[PBEsol on HSE06 geometries] zincite (ZnO), v(Zn) defect, charge -1, spin 1/2, about Cs symmetry, nucleus: Zn with 4 O at 1.94 to 2.00 Å, 2.0 Å from the atom with the most spin, mean of 2 alike: quadrupole coupling eQVzz/h of ⁶⁷Zn = 12.1 MHz, net spin on the atom (in its Voronoi cell) = 0.011 electrons
[r²SCAN+rVV10] O vacancy near the amorphous Al2O3/β-Ga2O3(-201) interface, 5.0 Å into the amorphous Al2O3 from interface 1, total charge 0, reaction: the O vacancy + H2 → 2 H on its cations (remark: one path at one site in one model; not checked against measurements): energy of the final state relative to the neutral site alone and H2 in the gas = -0.41 eV
[optB88-vdW//rev-vdW-DF2] dissociation of adsorbed NH3 into adsorbed NH2 and H on Cl-precovered Mo(110) (5.3 Cl atoms per nm²), supercell area of 1.12 nm² (remark: the same calculation in rev-vdW-DF2 missed its lab check on clean surfaces' barriers; the layer rearranges into a higher form than its reference, and a lower one may exist): activation barrier from the adsorbed reactant = 1.05 eV, reverse activation barrier from the separately adsorbed products = 1.56 eV, energy of the transition state less that on the clean surface, both relative to the gas = 0.38 eV
[DFT (r2SCAN)] Ti2AlC [P63/mmc], B migration by the interstitial mechanism, at the highest saddle for diffusion within the (001) plane, B next to 3 Al and 2 Ti, host Al displaced off the lattice sites: vibrational energy ħω of B in the fixed host (lower of two modes across the path) = 39 meV, vibrational energy ħω of B in the fixed host (higher of two modes across the path) = 68 meV
[PBEsol on r²SCAN+rVV10 geometries] a shorted capacitor of tetragonal (P4mm) BaTiO3 (001) between RuO2-ended SrRuO3(001) electrodes, 17 cation planes thick, ending in BaO, cubic perovskite SrRuO3 strained to fit the film, abrupt single-domain model, with Sr in place of all the outermost cations at its top interface, polarized away from the top interface (remark: not checked against measurements; sensitive to spin; a band edge may be pinned at the Fermi level; sensitive to spin in the reference capacitor): shift of the top interface's electron barrier from the stoichiometric interface's = 0.06 eV
[scalar-relativistic LDA] free pair of neutral arsenic and iodine atoms, spin treatment: unrestricted, state: lowest found (remark: unlike r2SCAN's): net number of unpaired spins (0.35 Å apart) = 2, net number of unpaired spins (0.4 Å apart) = 2, net number of unpaired spins (0.6 Å apart) = 2
[HSE06 on r²SCAN geometries] amorphous indium gallium zinc oxide with an atomic ratio of In:Ga:Zn = 3:1:1, O atom (bonded to 2 In and 2 Ga; to 1 In and 2 Ga without the defect; 3.44 Å from the defect) at an O vacancy (charge +2; the missing O was bonded to 2 In and 2 Zn; nearest metals Zn at 2.2 Å, In at 2.4 Å, In at 2.5 Å, Zn at 2.7 Å and Ga at 3.4 Å) (remark: such values missed their lab check; a learned potential made the glass): quadrupole coupling C_Q of ¹⁷O = 2.67 MHz
[CCSD(T)//ωB97X-D3(BJ)] reaction MoBr(CO)(g) → MoBr(g) + CO(g) (remark: not checked against measurements): bond dissociation energy at 0 K = 1.38 eV